TiN(100) (clean surface), reaction Ru(EtCp)(dmpd) → Ru(EtCp)* + dmpd* (Ru(EtCp)(dmpd) = (2,4-dimethylpentadienyl)(ethylcyclopentadienyl)ruthenium) at a full inhibitor layer of 3-hexyne (bound by hexyne → C6H9* + ½ H2; 2.8 per nm²), 1.78 nm² cell, gas at 10 Pa by transition-state theory on optB88-vdW//r2SCAN+rVV10 (remark: not checked against measurements; from a constrained structure, not a true saddle; with estimated vibrations) -> log10 k_fwd (k_fwd in s⁻¹, adsorbed reactant) at 250 °C -37.8
HfZrO4 (P-1), Y on Zr's site, an ordered alloy, with the pure elements as reservoirs by HSE06 (remark: a hybrid suits this metal reservoir poorly; not checked against measurements) -> formation energy with the Fermi level at midgap 0.82 eV, q minimizing the formation energy E_f(q) at EF = Eg/2 above the VBM -1 e, energy of formation for net charge +1 with the electron chemical potential at the VBM 1.79 eV, energy of formation for net charge -1 with the electron chemical potential at the VBM 3.55 eV
SiHCl₃(ads) → SiCl₃(ads) + H(ads) on MoSi₂(112) (tetragonal, Si termination, O precoverage 12.1 nm⁻²), 1.24 nm² cell by harmonic transition-state theory on RPBE//rev-vdW-DF2 (remark: the layer has a lower arrangement that the search missed; the surface itself rearranges; may include a further rebuilding of the surface; only an estimate, as no saddle converged) -> log₁₀ of the reaction probability per gas-surface collision at 300 °C, without blocking by the layer -18.6
Bi(NH₂)₂ + NH₂ dissociation channel of the isolated Bi(NH₂)₃ molecule by r2SCAN-D4//ωB97X-D3(BJ) (remark: not checked against measurements) -> BDE at 0 K 2.35 eV
amorphous Al₂O₃ with 7.2 OH groups/nm², F atom (bonded to B; accepting an H bond from O; one of 3 alike) of intact adsorbed BF3, coverage 0.90 per nm² by r2SCAN+rVV10 (remark: one small patch, and a learned potential made the glass; the surface is metastable, as it has a lower form; a bond of the surface opens) -> length of the F–B bond 1.38 angstrom, r(H···A) as hydrogen-bond acceptor from O–H 2.03 angstrom, vertical offset Δz from the highest non-H atom of the pre-adsorption surface 0.3 angstrom
gaseous SiH2Et2, name: diethylsilane by ωB97M-V without VV10//ωB97X-D3(BJ) (remark: not checked against measurements) -> orientationally averaged static electronic polarizability 11.7 Å³
(314̄0)-plane 180° domain wall of wz-GaN, an IDB* with a kink every 3½ cells, whose step moves those kinks, at +5% biaxial strain across the polar axis by r2SCAN+rVV10 -> Ga mean bond length (domain interior) 1.995 angstrom, mean bond distance around Ga atoms at the domain wall 1.994 angstrom, d_mean(Ga) at the domain-wall-motion transition state 1.999 angstrom
amorphous InGaZnO4, O atom (neighbours Zn at 1.93 Å (which has 5 O), Zn at 1.99 Å (4 O), In at 2.09 Å (6 O), Zn at 2.33 Å (5 O)), defect-free, quenched sample 5, 1 eV broadening, energy scale calibrated to ZnO's measured peak by LAK with a full core hole on r2SCAN geometries (remark: not checked against measurements; a learned potential made the glass) -> O K-edge XANES peak height (absolute cross section, peak 1 of 3) 1.02 Mb, O K-edge XANES peak height (absolute cross section, 2nd of 3 peaks) 0.73 Mb, O K-edge NEXAFS cross section at the 3rd of 3 maxima 0.45 Mb